KNbO3/K0.5Na0.5Ta0.5Sb0.5O3 interface, coherently strained to (001)-oriented K0.5Na0.5Ta0.5Sb0.5O3 / a dielectric-dependent hybrid with spin–orbit coupling (remark: this method failed a lab check: barrier for electrons) / conduction band discontinuity ΔEc (positive if higher in K0.5Na0.5Ta0.5Sb0.5O3): 1.903 eV